Formula, System, Functional, Remark, Transition level above valence band of 3C-SiC (+1/0) [eV]
C_2O≡Si• center near the SiO2/3C-SiC(001) interface, 0.8 Å into the 3C-SiC from interface 1, TASK, one site in one model; the same calculation in HSE06 failed its lab check, 1.53